compound, space group, system, method, remark, result
YHfNi, P4/nmm, -, HSE, doubtful: it includes the strain energy of another functional's geometry, ΔEf -0.33 eV atom⁻¹
HfTi4Mo3Si8, Pmm2, -, r²SCAN, -, unit-cell parameter a 3.126 Å; b-axis length 8.066 Å; lattice parameter c 9.528 Å
ZrNbMn4, P-3m1, -, PET-OMat-S (machine-learned potential), -, B0 175 GPa
tetragonal CaLaYAg, P4mm, "(110) surface plane, 5.1 Å thick", GGA-PBEsol, -, electronic density of states near the Fermi level (within about 0.2 eV) 1.102 states/eV per atom
trigonal InSb, P3m1, "Ge on the Sb site, 1/18 substitution", SCAN+rVV10, doubtful: the cell isn't fully relaxed, computed E_gap (HOMO-LUMO) 0.000 eV
tetragonal HfZr4CN4, I4mm, "S on the N site (site 2 of 4), 1/20 substitution", HSE, -, substitution energy 2.13 eV
monoclinic Mg2Cd3ZnSe6, Cm, "neutral Mg vacancy (site 2 of 2), cell size N_atoms = 36", r2SCAN0, doubtful, net spin magnetic moment per cell 2 Bohr magnetons
Bi3InSb2Te9, Cm, "sheet, 1 layer", DFT-LDA, -, harmonic average of the effective mass of holes over crystal directions 0.493 m_0
trigonal Ag8Cu, P-3m1, "neutral Cu vacancy, 36-atom supercell, Ag-rich conditions", optPBE-vdW, doubtful: it includes the strain energy of another functional's geometry, energy of formation 0.89 eV
Nb5Te4, I4/m, "(101) surface, 6.8 Å film", SOGGA, -, vacuum work function 3.91 eV
Ti2MoFe, P4/mmm, "(110) surface, 6.4 Å film", r²SCAN, doubtful, electronic density of states near the Fermi level (within about 0.2 eV) 1.016 states/eV per atom; spin polarization near the Fermi level -27.63 %; maximum local spin moment 2.610 Bohr magnetons
cubic Ni2GeO4, Fd-3m, "P on the O site, 1/32 substitution", HSE, doubtful: it includes the strain energy of another functional's geometry, substitution energy 6.05 eV